DFT results

When Pt on Al's site in wurtzite AlN (space group P63mc) (charge -1, spin 1, about Cs symmetry, nucleus: N with 3 Al at 1.84 to 1.85 Å and 1 Pt at 2.17 Å, 2.17 Å from the atom with the most spin) is calculated with HSE06, the isotropic ¹⁴N hyperfine coupling a is 11.4 MHz, the axial ¹⁴N hyperfine coupling b (A∥ = a + 2b) is 4.12 MHz, the quadrupole coupling eQVzz/h of ¹⁴N is 2.28 MHz, the field-gradient asymmetry η is 0.06, the net spin on the atom (in its Voronoi cell) is 0.178 electrons and the net s spin on the atom (in its PAW sphere) is 0.010 electrons.